Calculated properties

α-cristobalite SiO2 (101) with silanol number αOH = 4.9 nm⁻² (single silanols), F atom (in F4HOW; bonded to W; one of 4 alike) of the adsorbed product of the step O-WF5* + H2O → O-WF4(OH)* + HF (earlier: WF6 binds at O-H and loses F as HF), adsorbate coverage of 0.61 per nm²
functional: r2SCAN on r2SCAN+rVV10 geometries
remark: the product may have lower forms; less sure, as electrons probably drifted into a level that the hole pulls down
Bader charge of F (with the core hole, counting its charge): 0.06 e
adsorbate's gain of Bader electrons with the core hole (which overstates the charge transfer): 0.25

amorphous InGaZnO4 with a low mass density of 4.75 g cm⁻³, O atom (bonded to 1 In and 2 Ga; 3.68 Å from the defect) at an O vacancy (charge 0; the missing O was bonded to 2 In and 1 Zn; nearest metals Zn at 1.6 Å, In at 1.9 Å, In at 2.5 Å, Ga at 3.0 Å and Ga at 3.5 Å)
functional: r2SCAN
remark: such values missed their lab check; a learned potential made the glass
quadrupole coupling C_Q of ¹⁷O: 5.71 MHz
field-gradient asymmetry η: 0.52